DFT results

1. amorphous Si40O40N18C10H14 cell representing SiOCN with 11 at.% H, reaction Si-N + CH3OH → Si-OCH3 + H-N of one molecule with one Si-N bond, one representative bond, length 1.74 Å, reacting Si center with 2 O and 2 N neighbors, departing N with 3 Si at 107° and 124° relative to the bond: PBE0-D3(BJ) on r2SCAN+rVV10 geometries (remark: the glass is a bond-switching model) calculated Γ-point band gap of the cell before the molecule is introduced 6.04 eV, calculated zone-center band gap of the supercell with the intact molecule next to the reaction site 6.03 eV, calculated E_g (Γ point, TS) 6.00 eV, calculated cell bandgap at the Γ point after the reaction 5.93 eV
2. glassy MgSiO3, reaction Si-O + HBr → Si-Br + H-O of one molecule with one Si-O bond, for a representative 1.62 Å bond between the Si under attack (bound to 4 O) and the leaving-group O (bound to 1 Si and 2 Mg, at 100° and 141° to the bond): r2SCAN+rVV10 (remark: a learned potential made the glass; the molecule falls apart with no barrier; the attacked bond doesn't fully break) calculated cell bandgap at the Γ point after the reaction 4.14 eV
3. glassy Hf2Si2O5N2, reaction Si-O + NH3 → Si-NH2 + H-O of one molecule with one Si-O bond, at one 1.61 Å bond picked for a low product, with the attacked Si bonded to 3 O and 1 N, and the leaving O to 1 Si and 1 Hf at an angle of 97° to the bond: r2SCAN+rVV10 (remark: a learned potential made the glass; the highest of 2 saddles) calculated E_g (Γ point, TS) 3.59 eV
4. BSG oxide with a 4:15 B-to-Si atomic ratio (simulation cell Si30B8O72), reaction Si-O + NH3 → Si-NH2 + H-O of one molecule with one Si-O bond, one typical bond, r = 1.61 Å, θ(Si–O–Si) = 148°, nearest neighbors of attacked Si: 4 O, of leaving O: 2 Si: PBE0-D3(BJ) on r2SCAN+rVV10 geometries (remark: the glass is a bond-switching model) calculated Γ-point band gap of the cell before the molecule is introduced 8.24 eV, calculated zone-center band gap of the supercell with the intact molecule next to the reaction site 6.56 eV, calculated E_g (Γ point, TS) 7.11 eV, calculated cell bandgap at the Γ point after the reaction 7.44 eV
5. glassy MgAl2O4, reaction Mg-O + HF → Mg-F + H-O of one molecule with one Mg-O bond, at one 2.01 Å bond chosen for a low-lying TS, where the attacked Mg has 5 O neighbors and the leaving O has 2 Al and 1 Mg, at 98° and 151° to the bond: r2SCAN+rVV10 (remark: a learned potential made the glass) calculated Γ-point band gap of the cell before the molecule is introduced 4.19 eV, calculated zone-center band gap of the supercell with the intact molecule next to the reaction site 4.30 eV
6. glassy GeSe2, reaction Ge-Se + H2 → Ge-H + H-Se of one molecule with one Ge-Se bond, one scissile bond of 2.56 Å selected for a low-lying transition state, with 2 Se around the target Ge and 2 Ge around the leaving Se, whose other bond is at 111° to it: PBE0-D3(BJ) on r2SCAN+rVV10 geometries (remark: a learned potential made the glass; the highest of 2 saddles; a higher saddle may lie on the way) calculated E_g (Γ point, TS) 2.28 eV
7. sp²-hybridized amorphous BN, reaction B-N + HCl → B-Cl + H-N of one molecule with one B-N bond, at a typical 1.46 Å bond making B–N–B angles of 121° and 129°, target B bonded to 3 N, leaving N to 3 B: PBE0-D3(BJ) on r2SCAN+rVV10 geometries (remark: the glass is a bond-switching model) calculated Γ-point band gap of the cell before the molecule is introduced 4.21 eV
8. glassy GeSe, reaction Ge-Se + NH3 → Ge-NH2 + H-Se of one molecule with one Ge-Se bond, one scissile bond of 2.5 Å selected for a low-lying transition state, with 2 Se around the target Ge and 2 Ge around the leaving Se, whose other bond is at 93° to it: PBE0-D3(BJ) on r2SCAN+rVV10 geometries (remark: a learned potential made the glass) calculated Γ-point band gap of the cell before the molecule is introduced 1.92 eV, calculated zone-center band gap of the supercell with the intact molecule next to the reaction site 1.90 eV
9. amorphous HfAl2O5, reaction Al-O + H2 → Al-H + H-O of one molecule with one Al-O bond, at one 1.79 Å bond picked as typical, with the attacked Al bonded to 4 O, and the leaving O to 1 Al and 2 Hf at angles of 120° and 128° to the bond: PBE0-D3(BJ) on r2SCAN+rVV10 geometries (remark: a learned potential made the glass; the attacked bond doesn't fully break) calculated E_g (Γ point, TS) 5.80 eV, calculated cell bandgap at the Γ point after the reaction 5.94 eV
10. amorphous SnO2, reaction Sn-O + HBr → Sn-Br + H-O of one molecule with one Sn-O bond, at one 1.93 Å bond picked for a low transition state, with the attacked Sn bonded to 5 O, and the leaving O to 2 Sn at an angle of 128° to the bond: PBE0-D3(BJ) on r2SCAN+rVV10 geometries (remark: a learned potential made the glass) calculated Γ-point band gap of the cell before the molecule is introduced 3.02 eV
11. glassy GeS2, reaction S-S + HBr → S-Br + H-S of one molecule with one S-S bond, representative 2.06 Å S–S bond, attacked S with 1 S + 1 Ge neighbours, leaving S with 1 S + 1 Ge at 102° to the bond: PBE0-D3(BJ) on r2SCAN+rVV10 geometries (remark: a learned potential made the glass) calculated Γ-point band gap of the cell before the molecule is introduced 2.72 eV, calculated zone-center band gap of the supercell with the intact molecule next to the reaction site 2.74 eV, calculated cell bandgap at the Γ point after the reaction 2.84 eV
12. glassy Zr2Al2O7, reaction Al-O + H2 → Al-H + H-O of one molecule with one Al-O bond, for a representative 1.73 Å bond between the Al under attack (bound to 4 O) and the leaving-group O (bound to 2 Al and 1 Zr, at 117° and 130° to the bond): PBE0-D3(BJ) on r2SCAN+rVV10 geometries (remark: a learned potential made the glass) calculated Γ-point band gap of the cell before the molecule is introduced 6.10 eV, calculated zone-center band gap of the supercell with the intact molecule next to the reaction site 6.02 eV
13. H12Si108 model of a-Si:H with 10% H, reaction Si-Si + HBr → Si-Br + H-Si of one molecule with one Si-Si bond, cleaving one typical 2.35 Å bond, attacked Si 4-fold and leaving Si 4-fold coordinated by Si, angles to the bond at the leaving atom 98°, 100° and 102°: PBE0-D3(BJ) on r2SCAN+rVV10 geometries (remark: a learned potential made the glass) calculated Γ-point band gap of the cell before the molecule is introduced 2.23 eV
14. amorphous WO3, reaction W-O + H2O → W-OH + H-O of one molecule with one W-O bond, at one 2.06 Å bond picked for a low transition state, with the attacked W bonded to 6 O, and the leaving O to 2 W at an angle of 105° to the bond: r2SCAN+rVV10 (remark: a learned potential made the glass; its cells are open ones, with large voids) calculated Γ-point band gap of the cell before the molecule is introduced 2.77 eV
15. amorphous ZnSnO3, reaction Zn-O + NH3 → Zn-NH2 + H-O of one molecule with one Zn-O bond, at one 2.01 Å bond picked for a low transition state, with the attacked Zn bonded to 4 O, and the leaving O to 2 Sn and 1 Zn at angles of 98° and 132° to the bond: PBE0-D3(BJ) on r2SCAN+rVV10 geometries (remark: a learned potential made the glass) calculated Γ-point band gap of the cell before the molecule is introduced 3.13 eV, calculated zone-center band gap of the supercell with the intact molecule next to the reaction site 3.11 eV, calculated cell bandgap at the Γ point after the reaction 3.02 eV
16. glassy La2O3, reaction La-O + H2O → La-OH + H-O of one molecule with one La-O bond, one 2.45 Å bond, chosen for its low-lying saddle point, between the attacked La (bonded to 6 O) and the leaving O (bonded to 4 La, at 91°, 102° and 152° to the bond): PBE0-D3(BJ) on r2SCAN+rVV10 geometries (remark: a learned potential made the glass; the attacked bond doesn't fully break) calculated E_g (Γ point, TS) 5.43 eV, calculated cell bandgap at the Γ point after the reaction 5.43 eV
17. amorphous Si28B24N54C8H10 cell representing SiBCN with 8 at.% H, reaction B-C + CH3OH → B-OCH3 + H-C of one molecule with one B-C bond, one bond picked for low TS energy, r = 1.53 Å, attacked B coordination: 2 N + 1 C, leaving C coordination: 2 B + 2 Si (86°, 113°, 129° to the bond): PBE0-D3(BJ) on r2SCAN+rVV10 geometries (remark: the glass is a bond-switching model; this glass's gap and easiest reactions may be those of defects) calculated Γ-point band gap of the cell before the molecule is introduced 4.30 eV, calculated zone-center band gap of the supercell with the intact molecule next to the reaction site 4.33 eV, calculated E_g (Γ point, TS) 4.33 eV, calculated cell bandgap at the Γ point after the reaction 4.37 eV
18. organosilica glass (SiCOH) with equimolar CH3 and Si (model composition Si22C22O33H66), reaction Si-CH3 + CH3OH → Si-OCH3 + CH4 of one molecule with one Si-CH3 bond, at one 1.85 Å Si–C linkage selected for a low-energy saddle point, target Si bonded to 2 O and 2 C, leaving C to 3 H and 1 Si, with Si–C–X angles of 111°, 111° and 112°: PBE0-D3(BJ) on r2SCAN+rVV10 geometries (remark: the glass is a bond-switching model) calculated Γ-point band gap of the cell before the molecule is introduced 7.66 eV, calculated zone-center band gap of the supercell with the intact molecule next to the reaction site 7.39 eV, calculated E_g (Γ point, TS) 6.51 eV, calculated cell bandgap at the Γ point after the reaction 7.76 eV
19. amorphous Al3O3N, reaction Al-N + HCl → Al-Cl + H-N of one molecule with one Al-N bond, at one 1.87 Å bond picked for a low transition state, with the attacked Al bonded to 2 O and 2 N, and the leaving N to 4 Al at angles of 82°, 110° and 156° to the bond: PBE0-D3(BJ) on r2SCAN+rVV10 geometries (remark: a learned potential made the glass; the molecule falls apart with no barrier) calculated cell bandgap at the Γ point after the reaction 5.45 eV
20. glassy In2O3, reaction In-O + CH3OH → In-OCH3 + H-O of one molecule with one In-O bond, for one 2.16 Å bond chosen as representative, with 6 O around the In under attack and 4 In around the leaving O, at 100°, 110° and 127° to the bond: PBE0-D3(BJ) on r2SCAN+rVV10 geometries (remark: a learned potential made the glass; the molecule falls apart with no barrier) calculated cell bandgap at the Γ point after the reaction 3.05 eV
21. fluorine-doped silicate glass (SiOF) with 7 at% F (Si36F8O68 supercell), reaction Si-O + HBr → Si-Br + H-O of one molecule with one Si-O bond, single bond of length 1.62 Å chosen for a low saddle-point energy, nearest neighbours 1 F and 3 O for the attacked Si and 2 Si for the leaving O, angle at the latter 133°: PBE0-D3(BJ) on r2SCAN+rVV10 geometries (remark: the glass is a bond-switching model) calculated Γ-point band gap of the cell before the molecule is introduced 8.45 eV, calculated zone-center band gap of the supercell with the intact molecule next to the reaction site 7.07 eV, calculated E_g (Γ point, TS) 6.39 eV, calculated cell bandgap at the Γ point after the reaction 7.35 eV